Computed values

Q: What does rev-vdW-DF2 give for an ordered monolayer of the amine C4H11N (R-NH2 → RNH2*, R = butyl) on bare AlN(10-10) (remark: not checked against measurements; a small difference, which magnifies errors; at one density or more, protons moved, so the layer isn't quite the equation's product)?
A: The differential reaction energy per molecule from 2.59 to 3.24 molecules/nm² (negative = favorable) is -2.2 eV and the differential reaction energy per molecule from 3.24 to 4.32 molecules/nm² (negative = favorable) is -2.5 eV.

Task: estimate the optB88-vdW//rev-vdW-DF2 result for SiH3CH3(a) → CH3(a) + SiH3(a) on Si-terminated TaSi2(10-12) with 3.9 adsorbed N(CH3)2 per nm² (simulation cell of 1.53 nm² in the surface plane) (remark: not checked against measurements; an adsorbed state may be short-lived; the surface itself rearranges; the layer rearranges into a higher form than its reference, and a lower one may exist).
Answer: reaction energy for separately adsorbed reactants and products 0.33 eV

Q: What does LDA + Kubo-Greenwood on PBEsol geometries give for randomly placed As atoms on Al sites in Al (space group Fm-3m) (12.0 per 100 lattice sites, atoms at rest, averaged over directions)?
A: The ρ_0 is 18.1 uOhm cm and the ratio of residual resistivity ρ_0 to defect content is 1.5 μΩ cm per % of sites.

Q: What does r2SCAN meta-GGA give for GaN:Cl (P63mc, [Cl] = 1.2×10²¹ cm⁻³, 2.78% of N sites) (periodically repeated neutral dopants, lattice constants fixed at the undoped r2SCAN values) (remark: the same calculation in HSE06 missed its lab check)?
A: The SOC-induced change in the optical effective mass (undoped host, rigid-band approximation, same electron concentration) is 0.0 %.

Q: What does HSE06-D3(BJ)//r2SCAN+rVV10 give for the reaction Sn* + F* + C2H6(g) → Sn(C2H5)* + HF(g) at a top Sn atom (originally bonded to 5 O and 1 F) on SnO2(110) (rutile, fluorinated, F coverage 9.3 nm⁻²) (lateral cell area of 1.29 nm²) (remark: not checked against measurements; a state may be metastable; sensitive to the slab's thickness)?
A: The ΔE_rxn for the ligand-uptake step is 0.28 eV.

Task: estimate the optB88-vdW//rev-vdW-DF2 result for the reaction CH3OH* → CH3O* + H* on Rh(111) precovered with 1.9 acac per nm² (1.57 nm² cell, acac: acetylacetonate) (remark: the same calculation in rev-vdW-DF2 missed its lab check on clean surfaces' barriers; the barrier may be too high, as the path starts above the reactants' lowest state).
Answer: barrier height from the adsorbed reactant to the transition state 1.15 eV and E_a of the reverse step, with the products adsorbed apart as the reference 0.93 eV

Q: What does TASK on r2SCAN+rVV10 geometries give for P-3m1 HfS2 doped with 6.2×10^20 cm^-3 Re on Hf sites (4.17% substitution) (periodically doped bulk layered solid, neutral dopants, cell held at the pristine r2SCAN+rVV10 size and shape, no spin-orbit interaction) (remark: not checked against measurements)?
A: The conduction band velocity renormalization v/v_undoped at the nominal Fermi level for one electron per dopant (corrected for Brillouin-zone folding) is 0.87, the Bloch character of the unfolded conduction band at the filling level for one electron per dopant atom is 70 %, the projection of the conduction band onto Re atoms at the Fermi energy for one electron per dopant atom is 18 % and the projected weight of the undoped conduction band on the atom to be replaced, at the level one electron per dopant would reach is 3.4 %.

Q: What does RPBE//rev-vdW-DF2 give for bond scission in adsorbed CH3CHCH yielding CH2CHCH* + H* on the Ni/Si termination of NiSi(010) (Miller indices for b < a < c)?
A: The barrier height from the adsorbed reactant to the transition state is 1.02 eV.

Task: estimate the optB88-vdW//rev-vdW-DF2 result for Al(C2H5)2I adsorbed on Al/Sc-terminated Al3Sc(111) (remark: the same calculation in rev-vdW-DF2 missed its lab check on binding energies; an adsorbate has partly split; some starts fell apart, so it may be short-lived).
Answer: Gibbs free energy change on adsorption (harmonic) at 400 °C and 10 Pa -0.12 eV

Task: estimate the r2SCAN on r2SCAN+rVV10 geometries result for a surface O atom (bonded to 2 Hf, and to Si of the adsorbate; level with the adsorbate-free surface's top heavy atom) beside intact adsorbed SiF4 on bare monoclinic-phase HfO2 (001) substrate (surface concentration Γ = 0.95 nm⁻²) (remark: the surface is metastable, as it has a lower form; at best metastable, as a reacted form is lower; a bond of the surface opens).
Answer: ground-state Bader charge of O -1.49 e and Bader charge on core-ionised O, counting the hole's positive charge -0.86 e

Q: What does r2SCAN+rVV10 give for a single Sb adatom at an A step (with a square microfacet) of Ag(111) (remark: this method missed its lab check on barriers)?
A: The migration barrier on the upper terrace, by hopping is 0.082 eV, the diffusion barrier for hopping along the lower step edge is 0.398 eV, the activation energy for hopping down over the step edge, starting at the upper edge is 0.671 eV, the ES barrier for descent by hopping, E_saddle(step) − E_saddle(terrace) is 0.494 eV, the step-descent barrier by exchange, from the upper step edge is 0.064 eV and the additional step-edge barrier for exchange descent, taken as descent saddle energy minus terrace saddle energy is -0.112 eV.

Task: estimate the ωB97X-D3(BJ) result for gaseous Mg(OH)(hfac) (name: (hexafluoroacetylacetonato)(hydroxo)magnesium).
Answer: zero-point energy 2.197 eV

Q: What does LAK on r2SCAN geometries give for an O atom (bonded to 3 In and 1 Zn; 3.83 Å from the defect) at an O vacancy holding one H (charge -1; as H on metal; the missing O was bonded to 1 In and 2 Zn; nearest metals Zn at 1.8 Å, Zn at 2.0 Å, In at 2.1 Å, In at 3.3 Å and Ga at 3.4 Å) in amorphous oxide with a metal composition of In:Ga:Zn = 3:1:2 (remark: such values missed their lab check; a learned potential made the glass; it may ionize in a larger cell; metals trap two of the electrons, and in HSE06 such forms are almost never as stable as charge +1)?
A: The ¹⁷O NMR quadrupolar coupling parameter C_Q is -2.43 MHz.

Q: What does one-shot HSE06 on r2SCAN+rVV10 orbitals and geometries give for a free-standing (110) film of 10 cation layers cut from zinc blende (F-43m) ZnO (indexing cell 4.5 × 4.5 × 4.5 Å, surface cell 2×2, H2O coverage per face: 3 per 58 Å²) (remark: not checked against measurements; sensitive to the arrangement of H; the k-mesh can miss a band edge)?
A: The electron affinity measured from the bulk E_C to the mean of the two surface vacuum levels is 3.40 eV.

Task: estimate the rev-vdW-DF2 result for MoH2Cp2 adsorbed on Mo/Si-terminated tetragonal MoSi2(110) (remark: this method missed its lab check).
Answer: ΔE_ads (negative for stable adsorption) -2.82 eV and ΔE_f (vs. Mo(s), CH4(g), H2(g)) 8.97 eV

Task: estimate the LAK on r2SCAN geometries result for an O atom (bonded to 2 Ga and 1 Zn; 3.38 Å from the defect) at interstitial H (charge -1; as a hydroxyl; nearest metals Ga at 2.5 Å, Ga at 2.5 Å, Ga at 2.6 Å, Ga at 3.0 Å and Ga at 3.1 Å) in a-GaZnO (Ga:Zn = 2:1) (remark: such values missed their lab check; a learned potential made the glass; metals trap two of the electrons; includes a lasting rearrangement of the glass).
Answer: ¹⁷O NMR quadrupolar coupling parameter C_Q 4.55 MHz

Task: estimate the DFT (PBEsol) result for Ru at the coherent interface of Rh(111) with Ru(0001) (one solute atom per 0.75 nm², matched at 1:1 surface cells, rotated by 0°, Ru strained by -0.6% and -0.6%) (remark: the same calculation in r2SCAN missed its lab check; an idealized interface, with no sites tried inside the Ru; the conductor would break within itself first).
Answer: Rice-Wang change in cleavage work per impurity atom (negative when embrittling), impurity left on the Ru side of the cleaved interface 1.53 eV

Task: estimate the PBEsol on rescaled r2SCAN geometries result for a freestanding nanowire (growth direction [0001], diameter 0.82 nm) of Pd2Al3 (space group No. 164) (17 atoms/cell, cell formula Al10Pd7, 300 K, I ∥ wire axis) (remark: not checked against measurements).
Answer: ballistic Landauer conductance at μ − E_F = -0.2 eV 5.02 G₀, ballistic Landauer conductance at μ − E_F = -0.1 eV 2.76 G₀, ballistic Landauer conductance at μ − E_F = +0.1 eV 6.23 G₀ and ballistic Landauer conductance at μ − E_F = +0.2 eV 6.39 G₀

Q: What does rev-vdW-DF2 give for the band of the symmetric C-H stretch of CH2 bonded to C and N (the higher in wavenumber of 2 such; 2 modes per cell) at the reacting site after the step Hf(NEtMe)4 → Hf(NEtMe)3* + NEtMe* on clean germanium (100) surface with p(2×2) dimer buckling (lateral cell size 1.3 nm²) (remark: the product may have lower forms)?
A: The mean harmonic wavenumber weighted by IR intensity is 2881 cm^-1.

Q: What does rev-vdW-DF2 give for the reaction Ni(tmeda)Cl2(g) + HCOOH(g) → Ni(s) + tmeda(g) + CO2(g) + 2 HCl(g) (tmeda: tetramethylethylenediamine) (remark: this method missed its lab check, putting depositions too far uphill)?
A: The electronic contribution to the reaction energy is 0.66 eV, the Gibbs free energy change at 200 °C for gaseous reactants and products each at 1 bar is -1.04 eV, the Gibbs free energy change at 300 °C for gaseous reactants and products each at 1 bar is -1.34 eV and the Gibbs free energy change at 400 °C for gaseous reactants and products each at 1 bar is -1.63 eV.

Q: What does rev-vdW-DF2 give for the band of the rock of CH3 bonded to Al and Mo (the higher in wavenumber of 2 such; one mode per cell) at the reacting site after the step AlMe3 → AlMe2* + Me* on bare Mo(110) (1.1 nm² cell) (remark: not checked against measurements; the product may have lower forms)?
A: The surface-normal component of the infrared intensity per cell is 0.0 km/mol.

Q: What does HSE06 hybrid DFT give for a F-on-S substitution (F_{S}) in 1T-hafnium disulfide (remark: a less sure level; may be too deep; this method missed its lab check)?
A: The charge-state transition level (+1/0) under the CBM is 0.09 eV.

Q: What does LDA on r2SCAN+rVV10 geometries give for an unsupported (0001)-oriented slab of 6 cation layers from the P-3m1 hexagonal polymorph of La2O3 (Miller-indexed on a 3.9 × 3.9 × 6.1 Å cell, 2×2 surface supercell, no adsorbates, 1 Sc replacing La per 53 Å² cell in the outermost cation layer) (remark: the same calculation in r2SCAN+rVV10 missed its lab check; includes a lasting rearrangement of the host)?
A: The ΔE_seg from the slab center, negative if favorable is -0.137 eV per Sc.

Task: estimate the DD-PBE0 on r2SCAN geometries result for an excess Ir atom in non-crystalline GeO2 (charge state +2, E_F at midgap, averaged over the lowest-energy site of each cell) (remark: not checked against measurements; a learned potential made the glass).
Answer: solution energy relative to an isolated Ir atom -3.39 eV

Task: estimate the HSE06 ΔSCF on r2SCAN+rVV10 geometries result for an F atom (in F4Mo; bonded to Mo, and to Ga of the surface) of the adsorbed product of the step O-H* + O-MoF5* → (O)2MoF4* + HF (earlier: MoF6 binds at O-H and loses F as HF) on amorphous InGaZnO4 with 6.9 OH groups/nm² (surface concentration Γ = 0.86 nm⁻²) (remark: not checked against measurements; one small patch, and a learned potential made the glass; the surface is metastable, as it has a lower form; the product may have lower forms).
Answer: F 1s BE shift (reference: F attached to Mo in MoF6 vapor) -2.80 eV

Q: What does r2SCAN+rVV10//rev-vdW-DF2 give for Ni(CH2CHCH2)2 adsorbate on NiAl(100), Al-terminated (remark: the same calculation in rev-vdW-DF2 missed its lab check on binding energies)?
A: The Gibbs free energy change on adsorption (harmonic) at 200 °C and 10 Pa is -2.59 eV, the Gibbs free energy change on adsorption (harmonic) at 300 °C and 10 Pa is -2.29 eV and the Gibbs free energy change on adsorption (harmonic) at 400 °C and 10 Pa is -2.00 eV.

Q: What does r2SCAN meta-GGA give for the nearest metal to an H on metal at an O vacancy holding two H (charge 0) in a-GaZnO (Ga:Zn = 5:1) (remark: such values missed their lab check; a learned potential made the glass; some sites include a lasting rearrangement of the glass)?
A: The average absolute value of e²qQ/h (C_Q) for ⁷¹Ga at 16 such sites occupied by gallium is 19.6 MHz, the minimum absolute ⁷¹Ga quadrupolar coupling constant C_Q among 16 sites where that atom is Ga is 9.8 MHz, the greatest absolute value of e²qQ/h (C_Q) for ⁷¹Ga among 16 such sites occupied by gallium is 28.7 MHz, the 1σ spread in the absolute ⁷¹Ga quadrupole coupling constant C_Q across 16 sites where the atom is Ga is 6.1 MHz, the ⁷¹Ga mean absolute C_Q over 6 sites bonded to 3 O and 1 H is 20.6 MHz and the ⁷¹Ga mean absolute C_Q over 3 sites bonded to 3 O and 2 H is 19.0 MHz.

Task: estimate the r2SCAN+rVV10 result for Co substituting for Al at the coincidence interface of Al-terminated θ-CuAl2(001) with two sheets of graphene (a single solute atom per 1.08 nm², 3:20 in-plane cell ratio, misoriented by 15°, graphene strained 3.5%/-0.4%) (remark: not checked against measurements; an idealized interface, with no sites tried inside the graphene).
Answer: ΔE_FS of a substitutional solute, bulk CuAl2 site to CuAl2 fracture surface (negative if bound) -0.22 eV

Task: estimate the r2SCAN+rVV10 result for Hf0.5Zr0.5O2:Er (Pca2₁, 6.25% cation-site substitution, 1.56% of O sites vacant for charge balance) (uniform switching through the tetragonal structure, (001) film, ε_biax = +2%, one quasirandom Hf15Zr15Er2O63 cell) (remark: the tetragonal structure is no minimum here, so the path may pass by others; 4f levels left out).
Answer: transition-state cell volume normalised by the number of cation sites 34.90 Å³ and computed VBM–CBM gap (at the transition state) 4.23 eV

Q: What does PBEsol on r2SCAN+rVV10 geometries give for a short-circuited bottom SrRuO3(001) (SrO-terminated) / tetragonal P4mm PbTiO3(001) / top Ir(001) capacitor (thickness 17 cation planes, TiO2 ending, SrRuO3 (cubic perovskite) and Ir (fcc) strained to fit the film, abrupt monodomain, downward polarization reached by spontaneous reversal of an initially upward one) (remark: the same calculation in HSE06 missed its lab check; carriers spilled into the film in r2SCAN+rVV10, so barriers and fields reflect a pinned band edge, not the interface)?
A: The n-type SBH (polarization away from the interface) is 0.36 eV, the electron Schottky barrier height with polarization pointing toward the interface is -0.27 eV, the Φ_p (P pointing away from the interface) is 1.29 eV and the Φ_p (P pointing toward the interface) is 1.92 eV.

Q: What does LAK on r2SCAN geometries give for a Zn atom (bonded to 4 O; 2.49 Å from the defect) (the higher in coupling of 2 such) at interstitial H (charge +1; as a hydroxyl; nearest metals Zn at 2.4 Å, Zn at 2.5 Å, Zn at 2.5 Å, Ga at 3.0 Å and Zn at 3.0 Å) in a-GaZnO (Ga:Zn = 1:1) (remark: such values missed their lab check; a learned potential made the glass)?
A: The ⁶⁷Zn NQCC (C_Q) is 11.5 MHz.

Q: What does HSE06 on r2SCAN geometries give for an O atom (bonded to 1 Ga and 2 Zn; 3.83 Å from the defect) at an O vacancy with one H 3.8 Å away (charge -1; as H on metal; the missing O was bonded to 2 Ga and 1 Zn; the metals nearest to the vacant site are Zn at 1.7 Å, Ga at 1.8 Å, Zn at 2.1 Å, Zn at 2.4 Å and Zn at 2.8 Å) in a-GaZnO (Ga:Zn = 1:2) (remark: such values missed their lab check; a learned potential made the glass; metals trap two of the electrons, and in HSE06 such forms are almost never as stable as charge +1)?
A: The ¹⁷O NMR quadrupolar coupling parameter C_Q is -2.52 MHz.